Computed values

LAK on r²SCAN geometries gives an O atom (bonded to 3 In; 3.13 Å from the defect) at an O vacancy holding one H (charge +1; as H on metal; the missing O was bonded to 2 In and 2 Ga; nearest metals Ga at 2.0 Å, In at 2.1 Å, Ga at 2.3 Å, In at 2.7 Å and Ga at 3.3 Å) in amorphous In-Ga-O with In:Ga = 3:1 (remark: such values missed their lab check; a learned potential made the glass) a ¹⁷O QCC (C_Q) of -3.26 MHz.
PBEsol + Landauer transport gives Ag at the Σ19 (331)[1-10] symmetric tilt grain boundary in fcc Cu (substituting for Cu, 3.59 solute atoms per nm²) (remark: the same calculation in r2SCAN missed its lab check on pure metals' clean boundaries; may not be converged) a segregation-induced change in GB specific resistance of 0.054 fΩ m², a resistance–area product (RA) of 0.306 fΩ m², an electron reflection coefficient R (mean) of 26.2 % and a G/A (Landauer) of 0.8546 ×10¹⁵ S/m².
r²SCAN+rVV10 predicts that an N atom (bonded to 2 H and N) of intact adsorbed N2H4 on amorphous Al2O3 surface at a coverage of 7.2 F atoms per nm² (coverage 0.90 per nm²) (remark: one small patch, and a learned potential made the glass; the surface is metastable, as it has a lower form) has a shortest N–H bond of 1.01 Å, a longest N–H bond length of 1.02 Å, a d(N–N) of 1.45 Å and a z − z(top heavy atom of the adsorbate-free surface) of 0.7 Å.
RPBE on rescaled rev-vdW-DF2 geometries predicts that inward diffusion of N at the Ru(0001) surface (the most weakly bound atom of an adsorbed layer of 10.5 N atoms/nm² (6 per cell), with the others left on the surface, from its most stable site on the surface to that up to 2.15 Å deep) (remark: not checked against measurements; metastable, as a structure with two adatoms bonded lies lower) has an effective barrier for the overall process, ZPE not included of 1.75 eV.
r2SCAN predicts that an In atom (with a share of the trapped electrons; neighbours O at 2.21, 2.21, 2.24 and 2.29 Å; nearest metal In at 3.14 Å; 1.76 Å from the defect) at an O vacancy (charge 0; the missing O was bonded to 3 In; nearest metals In at 1.8 Å, In at 1.9 Å, In at 2.3 Å, Ga at 3.2 Å and Zn at 3.6 Å) in low-density non-crystalline InGaZnO4 (mass density 4.75 g/cm³) (remark: not checked against measurements; a learned potential made the glass; with the core hole its sign may differ) has an In 1s binding energy shift in the initial-state approximation, relative to the In mean in the pristine film of 0.59 eV and an initial-state ΔBE(In 1s) vs. the same atom without the defect of 0.43 eV.
rev-vdW-DF2 gives the SiF* adlayer on Si-terminated ZrSi2(021) (cell axes c < a < b) (0.92 nm² cell) (remark: the surface itself rearranges) a work function at a coverage of 12.0 per nm² of 6.49 eV and an average net Bader charge on each adsorbate at 12.0 nm^-2 of -0.12 e.
ωB97M-V/SMD//B3LYP-D4 with no outer waters gives aqueous [Zn(SO4)2(H2O)4]²⁻ (octahedral, singlet, ligand bound by 2 sulfuryl O; ligand, in any protonation state: sulfate) a Zn charge in Knizia's intrinsic atomic orbital scheme of 1.55 e, an average charge of one SO4 ligand from intrinsic atomic orbital analysis of -1.73 e, an average intrinsic atomic orbital (IAO) charge per coordinated water molecule of -0.02 e and a partial charge on the most positive H atom from intrinsic atomic orbital analysis of 0.421 e.
TASK predicts that missing O atom near the interface of amorphous SiO2 with amorphous InGaZnO4 (0.3 Å into the amorphous SiO2 from interface 1, at a site bonded to 1 In + 1 Si + 1 Zn) (remark: one site in one model; shallow levels aren't counted; a nearby site is lower; a lower state of another sort isn't counted) has an equilibrium trap charge state with EF at Ev of a-InGaZnO4 of 2 e and a stable charge state with the Fermi level at the conduction band minimum of a-InGaZnO4 of 0.00 e.
HSE06 predicts that the point defect Lu_Hf in HfO2 [Pca21] (net spin 1 μB at charge 0 and 0 μB at charge -1) (remark: the same atoms are lower as another defect; such values missed their lab check) has an effective phonon energy ħΩ in charge state 0, along the 0/-1 configuration coordinate of 25 meV, a ΔE_rel at q = -1, initial geometry q = 0 of 1.37 eV, a Huang–Rhys factor S for relaxation in charge state -1 from the geometry of charge state 0 of 41, an effective phonon energy ħΩ in charge state -1, along the 0/-1 configuration coordinate of 29 meV and an emission linewidth at 0 K for electron capture by the 0 charge state of 0.58 eV.
r²SCAN-D4//ωB97X-D3(BJ) predicts that the process InBr3(CO)(g) + e⁻ → InBr2(CO)(g) + Br⁺(g) + 2e⁻ (remark: not checked against measurements) has a 0 K thermochemical threshold energy of 15.08 eV.
LAK on r²SCAN geometries predicts that a Ga atom (bonded to 4 O; 3.27 Å from the defect) at an O vacancy holding two H (charge 0; as two H on metals; the missing O was bonded to 2 In and 1 Ga; nearest metals Ga at 1.8 Å, In at 2.1 Å, In at 2.4 Å, Ga at 3.4 Å and Zn at 3.5 Å) in amorphous InGaZnO_x (In/Ga/Zn molar ratio 3/1/2) (remark: such values missed their lab check; a learned potential made the glass) has a ⁷¹Ga QCC (C_Q) of -17.5 MHz.
r²SCAN+rVV10 predicts that the reaction O-AlMeCl* + H2O + H2O → O-AlCl(OH)* + CH4 + H2O (co-reactant's ligand exchange; following O-H* + AlMe2Cl → O-AlMeCl* + CH4; the grafted Al is bonded to one O and one OH of the surface) on α-cristobalite SiO2(101) with 4.9 single silanols per nm² (1.63 nm² cell) (remark: this method missed its lab check on barriers) has a ΔE‡ (from the adsorbed state) of 0.99 eV, an ETS − E(separated reactants) of -0.77 eV, a reverse barrier height with respect to the products in their adsorbed state of 1.74 eV and a max(Ej − Ei) over all states i and later states j of the reaction path, including the desorbed state of 1.75 eV.
ωB97M-V/C-PCM//B3LYP-D4 gives P–O bond cleavage by H2O in the PSG cluster model PO(OH)2-OSi(OH)3 in aqueous solution (3 further explicit waters, in pure water, associative path) (remark: this method missed its lab check; in ωB97M-V/SMD it lies below a neighboring minimum, so is no barrier from that side) a Gibbs free energy change from the isolated reactants to the second transition state (hydrogen transfer) at 25 °C of 95.6 kJ mol⁻¹.
r²SCAN with semicore states predicts that an In atom (bonded to 6 O at 2.15 to 2.31 Å) in amorphous InGaZnO_x (In/Ga/Zn molar ratio 4/1/1) (defect-free, quenched sample 1) (remark: such values missed their lab check, which had only other elements; a learned potential made the glass) has a C_Q (e²qQ/h) of ¹¹⁵In of -182 MHz.
r²SCAN+rVV10 predicts that the reaction GeH4(g) + Cl* → H* + GeH3Cl(g) (exchange with a surface group; the two bonds swap partners) at a surface Ge atom on Ge(001) surface with a 2×1 surface unit cell and Cl termination (2.56 nm² cell) has a product-state bond length of the newly formed H–Ge bond of 1.53 Å.
rev-vdW-DF2 gives the band of the N-H stretch of NH bonded to two Si (6 modes per cell) on β-Si3N4(10-10) with 4.5 NH2 and 4.5 NH per nm² (1.3 nm² cell) a d_avg of the bonds involved in the stretching mode of 1.023 Å.